Within DFT-r2SCAN, monoclinic LaO4P [P21/c] (at a temperature of 600 K) is found to have a percentage ratio of third-order to harmonic forces under classical thermal sampling of 19, a percentage contribution of four-phonon processes to the scattering of heat-carrying phonons of 15 and a percent of lattice heat conduction due to interband phonon tunneling of 24. monoclinic copper nickel vanadium oxide (CuNiV4O12) [C2] (at a temperature of 300 K) was studied in r2SCAN+U, where its percentage ratio of third-order to harmonic forces under classical thermal sampling equals 16, its percentage contribution of four-phonon processes to the scattering of heat-carrying phonons equals 23 and its percent of lattice heat conduction due to interband phonon tunneling equals 25.